transition-state theory on HSE06-D3(BJ)//r2SCAN+rVV10 run on methylated amorphous SiO2 as a model for SiOCH, with 2.8 Si–CH3 nm⁻² and 1.4 OH nm⁻², reaction O-H* + MoOF4 → O-MoOF3* + HF, A = 1.45 nm², P = 10 Pa (remark: r2SCAN+rVV10 missed its lab check on sticking probabilities; one patch of a glass that a learned potential made; the slab may have a lower form) finished: Arrhenius activation energy at 250 °C, relative to the adsorbed state = 0.71 eV, log10 of the forward rate constant from the adsorbed state (s⁻¹) at 250 °C = 5.5, log10(k_rev/s⁻¹) at 250 °C = 8.0, log10 of the reactive uptake coefficient at 250 °C = -4.2